Simulation summary

r²SCAN predicts that Ti2V5W5 (space group P3m1) has a closest V–W contact distance of 2.65 angstrom, a closest Ti–V contact distance of 2.67 angstrom and a NN W–W separation of 2.67 angstrom.